DFT results

[PET-OMat-S (machine-learned potential)] ordered Sc0.75Al0.25N (Pm-3m), ε_biax = +4.5% in the (001) plane: cell volume per atom = 11.6 A^3/atom
[GW (G0W0 from r2SCAN)] W2SnS3Se3 (Cm): computed VBM–CBM gap = 0.72 eV
[SOGGA11] ordered MgSn0.5Ge0.5P2 (I-4): cell volume per atom = 23.5 A^3/atom
[PET-MAD-S 1.6 (machine-learned potential)] In2Al5As4Bi3 (R3m): cell volume per atom = 28.2 A^3/atom
[r2SCAN] wurtzite-stannite MgCu2SiS4, ε_biax = -1.2% in the (010) plane: strain energy per atom = 2.266 meV/atom, average in-plane stress (tensile positive) = -1.628 GPa
[LDA] CdBi2Te2Se2 (C2): softest optical mode frequency at q = 0 (negative if unstable) = 39.74 cm-1
[r2SCAN] rhombohedral LaFeO3 (R-3c), ε_biax = -2.4% in the (0001) plane: magnetization M = 0.92 μ_B/atom; vs measured: unstrained LaFeO3 (orthorhombic perovskite, Pnma): saturation moment per atom 0.0088 μB (single crystal, in a saturating field, weak ferromagnetic moment of canted antiferromagnet, bulk)
[HISS] TiGaB (titanium gallium boride) (P-6m2): average DOS within approximately ±0.4 eV of the Fermi level = 0.143 states/eV per atom
[mBEEF] Fr5HF4 (I4/m): average electron effective mass = 0.63 m_0
[SevenNet-0 (machine-learned potential)] NbW3 intermetallic (Immm), under an applied pressure of 2 GPa: softest optical mode frequency at q = 0 (negative if unstable) = 79.89 cm-1
[HSE06] Mg2Ge2PSb3 (C2): directionally averaged hole effective mass (harmonic mean) = 0.178 m_0, polycrystalline shear modulus in the Voigt-Reuss-Hill approximation = 23.97 GPa, polycrystalline Young's modulus (Hill) = 62.03 GPa, Γ-point frequency of the computational cell's topmost phonon branch = 354.4 cm-1, polycrystalline Poisson's ratio ν (Hill average) = 0.294, polycrystalline P-wave velocity = 4.384 km/s
[PBE0] Cd2Zn2S3Te (P3m1), on the lattice of Mg2Zn2S3Te: computed VBM–CBM gap = 1.19 eV